Simulation summary

Formula  Space group  Method  Mean imaginary dielectric constant ε₂ due to interband transitions at wavelengths of 800 to 2500 nm
Sc2Rh5B2Sb  P4/mbm  r²SCAN  27
CoIr3  Imm2  r²SCAN  58